{"formula": "BN", "sg": "F-43m, #216", "case": "H_{i}–Mg_{B} center, charge -2, atom: B with 1 H at 1.16 Å and 3 N at 1.52 to 1.58 Å, 1.2 Å from the defect", "xc": "PBEsol ΔSCF on r2SCAN geometries", "remark": "such values missed their lab check, which had only other elements", "core-level B 1s binding-energy shift (relative to the perfect crystal) [eV]": -2.49}